Within HSE06 hybrid DFT, N on O's site next to N on O's site in MgO (Fm-3m) (charge -1, spin 1/2, about D2h symmetry, nucleus: Mg with 2 N at 2.09 to 2.10 Å and 4 O at 2.11 to 2.16 Å, 2.09 Å from the atom with the most spin, mean of 2 alike) (remark: the isotropic part lacks core polarization) is found to have an A_iso(²⁵Mg) of 10.4 MHz and an anisotropic ²⁵Mg hyperfine coupling constant b (A∥ = a + 2b) of -0.82 MHz.